{"compound": "amorphous SiO2 with 4.1 OH per nm²", "system": "bis(2,4-dimethylpentadienyl)ruthenium adsorbed on a full inhibitor layer of acetic acid (bound by AcOH + OH* → C2H3O2* + H2O; 3.4 per nm²), 1.45 nm² cell", "method": "r2SCAN+rVV10", "remark": "not checked against measurements; one patch of a glass that a learned potential made; the slab has a lower form", "adsorption energy of the intact molecule, negative when bound [eV]": -0.78}